Task: estimate the LDA result for ZrTi4Mn (C2/m, monoclinic).
Answer: electronic DOS in a window of about ±0.4 eV centered on the Fermi energy 1.069 states/eV per atom